DFT results

With r²SCAN, we obtain for monoclinic Zn3CaSi2 (C2/m) a reflectance at a wavelength of 450 nm of 56 %, a reflectance at a wavelength of 550 nm of 54 %, a reflectance at a wavelength of 633 nm of 53 % and a reflectance at a wavelength of 650 nm of 53 %.
With r²SCAN, we obtain for BaPd3Si (Imma) a reflectance at a wavelength of 450 nm of 53 %, a reflectance at a wavelength of 550 nm of 52 %, a reflectance at a wavelength of 633 nm of 50 % and a reflectance at a wavelength of 650 nm of 50 %.
Calculations on monoclinic Pt2Rh6Mo (C2/m) with r²SCAN yield a reflectance at a wavelength of 450 nm of 73 %, a reflectance at a wavelength of 550 nm of 76 %, a reflectance at a wavelength of 633 nm of 77 % and a reflectance at a wavelength of 650 nm of 78 %.
Calculations on tetragonal Al2Ru2Sc (P4/mbm) with r²SCAN yield a reflectance at a wavelength of 450 nm of 45 %, a reflectance at a wavelength of 550 nm of 58 %, a reflectance at a wavelength of 633 nm of 58 % and a reflectance at a wavelength of 650 nm of 58 %.
With r²SCAN, we obtain for hexagonal AuAgLa2Si2 (P-6m2) a reflectance at a wavelength of 450 nm of 39 %, a reflectance at a wavelength of 550 nm of 40 %, a reflectance at a wavelength of 633 nm of 45 % and a reflectance at a wavelength of 650 nm of 45 %.
With r²SCAN, we obtain for La2Pd2Al (C2/c) a reflectance at a wavelength of 450 nm of 42 %, a reflectance at a wavelength of 550 nm of 58 %, a reflectance at a wavelength of 633 nm of 63 % and a reflectance at a wavelength of 650 nm of 64 %.
With r²SCAN, we obtain for monoclinic Sc2Y3S7 (Cm) a reflectance at a wavelength of 450 nm of 23 %, a reflectance at a wavelength of 550 nm of 18 %, a reflectance at a wavelength of 633 nm of 15 % and a reflectance at a wavelength of 650 nm of 14 %.
Calculations on monoclinic SnAu9 (C2/m) with r²SCAN yield a reflectance at a wavelength of 450 nm of 56 %, a reflectance at a wavelength of 550 nm of 67 %, a reflectance at a wavelength of 633 nm of 80 % and a reflectance at a wavelength of 650 nm of 81 %.
With r²SCAN, we obtain for tetragonal Ga2PtRhCa (I-4m2) a reflectance at a wavelength of 450 nm of 51 %, a reflectance at a wavelength of 550 nm of 59 %, a reflectance at a wavelength of 633 nm of 57 % and a reflectance at a wavelength of 650 nm of 57 %.
Calculations on Ni3Zn2 (R-3m) with r²SCAN yield a reflectance at a wavelength of 450 nm of 44 %, a reflectance at a wavelength of 550 nm of 54 %, a reflectance at a wavelength of 633 nm of 58 % and a reflectance at a wavelength of 650 nm of 58 %.
Calculations on tetragonal AlGaPd2Sr (P4/nmm) with r²SCAN yield a reflectance at a wavelength of 450 nm of 58 %, a reflectance at a wavelength of 550 nm of 70 %, a reflectance at a wavelength of 633 nm of 74 % and a reflectance at a wavelength of 650 nm of 74 %.
Calculations on tetragonal Ag2Pt3 (I4/mmm) with r²SCAN yield a reflectance at a wavelength of 450 nm of 61 %, a reflectance at a wavelength of 550 nm of 69 %, a reflectance at a wavelength of 633 nm of 70 % and a reflectance at a wavelength of 650 nm of 71 %.